Calculated properties

Q: What does PBEsol give for the band of the Si-O stretch of OH bonded to Si (mixed with the bend of OH bonded to Si; motion of the slab's own bonds; the lower in wavenumber of 2 such; one mode per cell) at the reacting site after the step O-H* + HfCp2Cl2 → O-Hf(C5H5)2Cl* + HCl on alpha-cristobalite SiO2 (101) surface carrying 4.9 × 10¹⁴ single silanols/cm² (1.6 nm² cell) (remark: not checked against measurements; the product may have lower forms)?
A: The infrared intensity (per cell, field normal to the surface) is 38 km/mol.

Q: What does r2SCAN+rVV10 give for an N atom (in C4H12NSi; bonded to 2 C and Si) of the adsorbed product of the step O-H* + SiH2(NEt2)2 → O-SiH2(NEt2)* + HNEt2 on hydroxylated anatase TiO2 (001) facet with 4.7 singly coordinated OH groups per nm² (coverage 0.78 per nm²) (remark: the real surface's full reconstruction is left out; the product may have lower forms)?
A: The bond length N-C is 1.46 Å, the bond length N-Si is 1.69 Å and the height above the adsorbate-free surface's top heavy atom is 2.1 Å.

Task: estimate the r2SCAN result for the magnesium-silicon pair (Mg_Al–Si_Al) in rhombohedral perovskite AlLaO3 (charge 0, C1 symmetry, atom: the defect's Si, with 6 O as neighbours).
Answer: on-site force constant (stiffest axis, with all other atoms held) 30.4 eV/Å², on-site force constant (middle axis, with all other atoms held) 23.0 eV/Å² and on-site force constant (softest axis, with all other atoms held) 22.4 eV/Å²

Task: estimate the r2SCAN result for an O atom (neighbours Ga at 1.85 Å (which has 4 O), Ga at 1.89 Å (5 O), Ga at 1.94 Å (5 O); 2.37 Å from the defect) at an O vacancy with one H 4.3 Å away (charge +1; as H on metal; the missing O was bonded to 1 In and 2 Ga; the metals nearest to the vacant site are Ga at 1.9 Å, In at 2.0 Å, Ga at 2.3 Å, In at 2.9 Å and Ga at 3.5 Å) in amorphous oxide of In and Ga in the atomic ratio 1:2 (remark: such values missed their lab check; a learned potential made the glass).
Answer: quadrupole coupling C_Q of ¹⁷O 5.61 MHz and field-gradient asymmetry η 0.37

Task: estimate the HSE06 result for Ca on Ga's site next to Cd on Ga's site in wurtzite GaN (P63mc) (charge -1, spin 1/2, about Cs symmetry, nucleus: Cd with 4 N at 2.15 to 2.18 Å, part of the defect, 2.18 Å from the atom with the most spin) (remark: the isotropic part lacks core polarization).
Answer: principal ¹¹¹Cd hyperfine value (smallest in size) 156 MHz, principal ¹¹¹Cd hyperfine value (middle in size) 196 MHz and principal ¹¹¹Cd hyperfine value (largest in size) 196 MHz

Q: What does BEEF-vdW on rev-vdW-DF2 geometries give for an ordered monolayer of the phosphonic acid C11H25O4P (R-PO(OH)2 → RPO3H* + ½ H2, R = 11-hydroxyundecyl) on pristine (111) facet of Al (3.63 molecules per nm², 1 per cell) (remark: not checked against measurements)?
A: The work function of the uncoated surface is 4.29 eV.

Task: estimate the r2SCAN result for an O atom (bonded to 3 In; 3.91 Å from the defect) (the lower in coupling of 2 such) at interstitial H (charge -1; as a hydroxyl; nearest metals In at 2.5 Å, In at 2.6 Å, In at 2.6 Å, In at 2.8 Å and In at 2.9 Å) in amorphous oxide of In and Zn in the atomic ratio 5:1 (remark: such values missed their lab check; a learned potential made the glass; it may ionize in a larger cell; metals trap two of the electrons, and in HSE06 such forms are almost never as stable as charge +1).
Answer: quadrupole coupling C_Q of ¹⁷O 4.89 MHz and field-gradient asymmetry η 0.57

Task: estimate the r2SCAN molecular dynamics result for one impact of a neutral 5 eV O atom on pristine copper (111) surface (incident along the normal, on a line that passes 0.71 Å from Cu at the top and 1.90 Å from Cu at the top, slab at 0 K, depths below the host's highest atom, negative above it) (remark: one trajectory, not a mean).
Answer: distance from the projectile to its nearest atom (at 40.4 fs) 1.73 Å, distance from the projectile to its nearest atom (at 47.9 fs) 2.00 Å, distance from the projectile to its nearest atom (at 89.8 fs) 2.01 Å, distance from the projectile to its nearest atom (at 133.6 fs) 1.88 Å, distance from the projectile to its nearest atom (at 184.5 fs) 1.63 Å and distance from the projectile to its nearest atom (at 271 fs) 2.00 Å

Q: What does PBEsol ΔSCF on r2SCAN+rVV10 geometries give for a C atom (in C6H18N3Ti; bonded to 3 H and N; one of 6 alike) of reacted Ti(NMe2)4 (split into C6H18FN3Ti (with F from the slab, with no bond to the surface) and C2H6N (on Si)) on Si(100)-(2×1), with one F on each dimer atom (coverage 0.85 per nm²) (remark: its lab check passed, but had no case like this; other products may be lower)?
A: The core-level C 1s binding energy (from the vacuum level of the adsorbate-free surface, calibrated to one measured line) is 291.39 eV.

Q: What does r2SCAN give for an O atom (bonded to 2 In and 1 Ga at 1.83 to 2.15 Å) in amorphous In-Ga-Zn-O (In:Ga:Zn = 2:1:3) (defect-free, quenched sample 5) (remark: such values missed their lab check; a learned potential made the glass)?
A: The quadrupole coupling C_Q of ¹⁷O is 3.29 MHz and the field-gradient asymmetry η is 0.74.

Q: What does PBEsol on r2SCAN geometries give for an Na atom dissolved interstitially in amorphous Ru72B28 (relaxed from the largest voids, mean over sites) (remark: not checked against measurements; a learned potential made the glass)?
A: The solution energy (against bulk Na) is 2.98 eV.

Q: What does binary-encounter-Bethe (BEB) theory on G0W0 levels//ωB97X-D3(BJ) give for gaseous C2H5I (name: iodoethane) (remark: not checked against measurements)?
A: The electron-impact ionization rate coefficient (Maxwellian electrons, kT = 2 eV) is 5.2e-16 m³/s, the electron-impact ionization rate coefficient (Maxwellian electrons, kT = 3 eV) is 3.7e-15 m³/s, the electron-impact ionization rate coefficient (Maxwellian electrons, kT = 5 eV) is 2.1e-14 m³/s and the electron-impact ionization rate coefficient (Maxwellian electrons, kT = 10 eV) is 9.4e-14 m³/s.